Computed values

* amorphous oxide with a metal composition of In:Ga:Zn = 1:3:6, O atom (neighbours Ga at 1.86 Å (which has 4 O), Zn at 2.02 Å (4 O), Zn at 2.03 Å (4 O), Zn at 2.11 Å (4 O)), quenched structure 8, no defects, broadening of 1 eV, energy axis shifted so the ZnO peak matches experiment: LAK with a full core hole on r2SCAN geometries (remark: not checked against measurements; a learned potential made the glass) peak cross-section of the O K-edge absorption (1st of 3 peaks) 1.43 Mb, peak cross-section of the O K-edge absorption (2nd of 3 peaks) 1.17 Mb, peak cross-section of the O K-edge absorption (3rd of 3 peaks) 0.48 Mb
* antiparallel bilayer of H-WTe2 on SnS2 midway between AbC AcA and AbC BaB stacking, stacking sequence read from the bottom up, capital letters denote anions, lattice-matched by strain: r2SCAN+rVV10 (remark: not checked against measurements; rough, as the gap is nearly or fully closed) energy relative to AbC AcA stacking 28.45 meV per unit cell, interlayer spacing between the facing atomic planes 3.447 Å, electrostatic potential step (vacuum above minus below) 170.0 mV
* amorphous-phase In₂O₃, O atom (bonded to 3 In; 2.79 Å from the defect) at interstitial H (charge +1; as a hydroxyl; nearest metals In at 2.5 Å, In at 2.6 Å, In at 2.7 Å, In at 2.8 Å and In at 3.0 Å): r2SCAN (remark: not checked against measurements; a learned potential made the glass; without the cell's charged background, about 0.2 eV higher per unit of positive charge; with the core hole its sign may differ) initial-state O 1s binding-energy shift (relative to its element's mean in the defect-free film) -0.07 eV, initial-state O 1s binding-energy shift (relative to the same atom without the defect) 0.01 eV
* Si(100)-(2×1) with the dangling bond of every dimer atom saturated by one H, O atom (in C5H12CuNO; bonded to C and Cu) of the adsorbed product of the step Si-H* + Cu(dmap)2 → Si-Cu(dmap)* + Hdmap (dmap = 1-dimethylamino-2-propoxo), coverage = 0.85/nm2: r2SCAN ΔSCF on r2SCAN+rVV10 geometries (remark: not checked against measurements; the product may have lower forms) core-level O 1s binding-energy shift (relative to O bonded to 2 H in gaseous H2O) -5.68 eV, initial-state part of the O 1s shift (relative to O bonded to 2 H in gaseous H2O) -1.39 eV, final-state (screening) part of the O 1s shift (relative to O bonded to 2 H in gaseous H2O) -4.29 eV
* α-quartz GeO₂ (space group P3₁21), F_O–Si_Ge, charge 0, spin 1/2, about C1 symmetry, nucleus: O with 2 Ge at 1.74 to 1.75 Å, 3.37 Å from the atom with the most spin: HSE06 (remark: this charge is never the stable one) isotropic ¹⁷O hyperfine coupling a -8.47 MHz, axial ¹⁷O hyperfine coupling b (A∥ = a + 2b) -0.67 MHz, quadrupole coupling eQVzz/h of ¹⁷O -7.68 MHz, field-gradient asymmetry η 0.60, net spin on the atom (in its Voronoi cell) 0.010 electrons, net s spin on the atom (in its PAW sphere) 0.001 electrons
* the reaction Al(CH3)3* → Al(CH3)2* + CH3* on Al/Ir-terminated IrAl(110) precovered with 7.8 Cl per nm², 1.02 nm² cell: rev-vdW-DF2 (remark: this method missed its lab check on clean surfaces' barriers; the layer rearranges into a higher form than its reference, and a lower one may exist; it may split as it lands; only an estimate, as no saddle converged) activation barrier from the adsorbed reactant 0.36 eV
* amorphous oxide with a metal composition of In:Ga:Zn = 1:1:2, O atom (bonded to 2 In and 1 Ga; 3.68 Å from the defect) at interstitial H (charge +1; as a hydroxyl; nearest metals In at 2.7 Å, In at 2.8 Å, Zn at 2.9 Å, Zn at 2.9 Å and Ga at 3.1 Å): r2SCAN (remark: not checked against measurements; a learned potential made the glass; without the cell's charged background, about 0.2 eV higher per unit of positive charge; with the core hole its sign may differ) initial-state O 1s binding-energy shift (relative to its element's mean in the defect-free film) -0.09 eV, initial-state O 1s binding-energy shift (relative to the same atom without the defect) 0.07 eV
* bare Co(0001), ordered monolayer of the alcohol C10H5F17O (R-OH → RO* + ½ H2, R = 1H,1H,2H,2H-perfluorodecyl): optB88-vdW on rev-vdW-DF2 geometries (remark: not checked against measurements; a small difference, which magnifies errors) reaction energy per added molecule (on going from 2.72 to 3.17 per nm², negative if favourable) -2.7 eV, reaction energy per added molecule (on going from 3.17 to 3.81 per nm², negative if favourable) -1.9 eV
* Pt (space group Fm3̄m), Ni on Pt's site at the intrinsic stacking fault on (111): r2SCAN (remark: this method missed its lab check) change in the fault energy per 1% of sites (estimated for a dilute random solution) -3.1 mJ/m²
* amorphous InGaO_x (In/Ga = 2/1), O atom (neighbours Ga at 1.86 Å (which has 4 O), In at 2.11 Å (5 O), In at 2.29 Å (6 O), In at 2.39 Å (7 O)), quenched structure 8, no defects, broadening of 1 eV, energy axis shifted so the ZnO peak matches experiment: LAK with a full core hole on r2SCAN geometries (remark: not checked against measurements; a learned potential made the glass) peak cross-section of the O K-edge absorption (1st of 4 peaks) 1.08 Mb, peak cross-section of the O K-edge absorption (2nd of 4 peaks) 0.58 Mb, peak cross-section of the O K-edge absorption (3rd of 4 peaks) 0.71 Mb, peak cross-section of the O K-edge absorption (4th of 4 peaks) 0.47 Mb
* CH₃CH(CH₃)OH* → CH₃CH(CH₂)OH* + H* on EtCp-precovered Ir(111) (1.9 EtCp/nm²), in-plane cell area 1.61 nm²: harmonic transition-state theory on optB88-vdW//rev-vdW-DF2 (remark: the same calculation in rev-vdW-DF2 missed its lab check on clean surfaces' barriers; any barrier to entering the layer is left out; may be too fast, as any rise to the separated fragments isn't counted) log10 of the reaction probability per collision from the gas (300 °C, if the layer doesn't block it) -4.9
* gas-phase protonolysis TS for RhF₆ + CH₃CH(CH₃)OH → Rh(CH₃CH(CH₃)O)F₅ + HF, doublet-state reaction: ωB97X-D3(BJ) (remark: spin-contaminated) Rh-F distance (breaking bond) 2.20 Å, Rh-F Mayer bond order (breaking bond) 0.28, H-O distance (breaking bond) 2.09 Å, H-O Mayer bond order (breaking bond) 0.00, Rh-O distance (forming bond) 2.35 Å, Rh-O Mayer bond order (forming bond) 0.33
* bare W(100) surface, recoil ejection of W from the surface, single trajectory, 13.4 eV given to the W atom on top of the slab (9 W-W bonds to the surface), directed 25° off the outward normal along a random unobstructed azimuth, 0.80 nm² lateral cell, 0 K: r2SCAN molecular dynamics gain in potential energy (at 153.09 fs) 7.31 eV, gain in potential energy (at 194.86 fs) 8.04 eV, gain in potential energy (at 251.62 fs) 8.34 eV, gain in potential energy (at 319.02 fs) 8.25 eV
* AlAs (space group F4̄3m), cleavage on the (111) plane, split across an interplanar gap of 2.46 Å, exposing aluminum on one face and arsenic on the opposite face: r2SCAN rigid separation energy (at a rigid opening of 1.05 Å) 1.595 J/m², rigid separation energy (at a rigid opening of 1.4 Å) 2.121 J/m², rigid separation energy (at a rigid opening of 1.9 Å) 2.613 J/m², rigid separation energy (at a rigid opening of 2.6 Å) 2.944 J/m², rigid separation energy (at a rigid opening of 3.6 Å) 3.096 J/m²
* stibnite Sb2S3 (space group Pnma), Ta on Sb's site, on the 4c site with 5 S neighbours at a mean 2.70 Å, with the pure elements as reservoirs: r2SCAN+rVV10 with HSE06 band edges (remark: a lower state may be missing; not checked against measurements) formation energy with Fermi level in mid gap -1.75 eV, most stable charge with Fermi level in mid gap 2 e
* HfZrO₄ (space group Pc), Sc_Hf–Ta_Hf, ordered alloy, lowest-energy configuration for each charge state: r2SCAN (remark: not checked against measurements) relaxation volume (charge -1, Fermi level at the valence band top) -0.6 Å³, relaxation volume (charge -1, Fermi level at the conduction band bottom) -2.7 Å³